## a Se vacancy with added N near the interface of amorphous HfO2 on monolayer WSe2, 1.6 Å into the monolayer WSe2 from interface 1
r2SCAN+rVV10 results
remark: one site in one model; not checked against measurements
passivation reaction energy (negative if exothermic) exchanging atoms with N2 molecules (Fermi level at mid-gap of monolayer WSe2): -2.33 eV
passivation reaction energy (negative if exothermic) from NH3, releasing 3/2 H2 (Fermi level at mid-gap of monolayer WSe2): -1.33 eV

## an O vacancy with added N near the interface of amorphous Al2O3 on amorphous InGa3Zn2O8, 0.7 Å into the amorphous Al2O3 from interface 1
HSE results
remark: one site in one model; a lower structure may be missing; includes a wider rearrangement of the stack; not checked against measurements
passivation energy with respect to molecular N₂ for EF at midgap of amorphous InGa₃Zn₂O₈ (exothermic < 0): 3.28 eV
energy change on passivation from NH₃, evolving 3/2 H₂, with the Fermi level at midgap of amorphous InGa₃Zn₂O₈ (exothermic < 0): 4.39 eV

## N-decorated O vacancy near the interface of amorphous HfO₂ on amorphous InGaZn₄O₇, 0.6 Å into the a-InGaZn₄O₇ from interface 1
r²SCAN results
remark: one site in one model; a nearby site is lower; a lower state of another sort isn't counted; includes a wider rearrangement of the stack; a lower structure may be missing; not checked against measurements
passivation energy with respect to molecular N₂ for EF at midgap of amorphous InGaZn₄O₇ (exothermic < 0): 2.36 eV
energy change on passivation from NH₃, evolving 3/2 H₂, with the Fermi level at midgap of amorphous InGaZn₄O₇ (exothermic < 0): 3.35 eV

## N-decorated O vacancy near the interface of amorphous Al₂O₃ on amorphous In₃GaZn₂O₈, 5.2 Å into the a-Al₂O₃ from interface 1
HSE results
remark: one site in one model; a nearby site is lower; a lower state of another sort isn't counted; a lower structure may be missing; not checked against measurements
passivation energy with respect to molecular N₂ for EF at midgap of amorphous In₃GaZn₂O₈ (exothermic < 0): 3.00 eV
energy change on passivation from NH₃, evolving 3/2 H₂, with the Fermi level at midgap of amorphous In₃GaZn₂O₈ (exothermic < 0): 4.11 eV

## an O vacancy with added N near the interface of amorphous SiO2 on amorphous InGaZnO4 (model 2), 0.5 Å into the amorphous SiO2 from interface 2
r²SCAN results
remark: one site in one model; includes a wider rearrangement of the stack; not checked against measurements
passivation energy with respect to molecular N₂ for EF at midgap of amorphous InGaZnO₄ (exothermic < 0): 1.56 eV
energy change on passivation from NH₃, evolving 3/2 H₂, with the Fermi level at midgap of amorphous InGaZnO₄ (exothermic < 0): 2.55 eV

## N-decorated O vacancy near the interface of amorphous Al₂O₃ on amorphous InGaZn₄O₇, 0.4 Å into the a-Al₂O₃ from interface 2
HISS results
remark: one site in one model; a nearby site is lower; a lower state of another sort isn't counted; includes a wider rearrangement of the stack; an unsure charge correction; a lower structure may be missing; not checked against measurements
passivation energy with respect to molecular N₂ for EF at midgap of amorphous InGaZn₄O₇ (exothermic < 0): 3.15 eV
energy change on passivation from NH₃, evolving 3/2 H₂, with the Fermi level at midgap of amorphous InGaZn₄O₇ (exothermic < 0): 4.38 eV

## N-decorated O vacancy near the interface of amorphous HfO₂ on amorphous InGa₃Zn₂O₈, 5.8 Å into the a-HfO₂ from interface 1
r²SCAN results
remark: one site in one model; a lower structure may be missing; includes a wider rearrangement of the stack; not checked against measurements
passivation energy with respect to molecular N₂ for EF at midgap of amorphous InGa₃Zn₂O₈ (exothermic < 0): 1.70 eV
energy change on passivation from NH₃, evolving 3/2 H₂, with the Fermi level at midgap of amorphous InGa₃Zn₂O₈ (exothermic < 0): 2.69 eV

## O vacancy with one extra N atom near the interface between (001)-oriented bixbyite In₂O₃ and an amorphous Al₂O₃ overlayer, 0.1 Å into the a-Al₂O₃ from interface 1
HISS results
remark: one site in one model; a nearby site is lower; a lower state of another sort isn't counted; a lower structure may be missing; includes a wider rearrangement of the stack; not checked against measurements
energy change on passivation, with atoms drawn from or returned to molecular N₂ and the Fermi energy at the bandgap center of bixbyite-phase In₂O₃ (negative if energy is released): 0.88 eV
passivation reaction energy (negative if exothermic) from NH3, releasing 3/2 H2 (Fermi level at mid-gap of bixbyite In2O3): 2.10 eV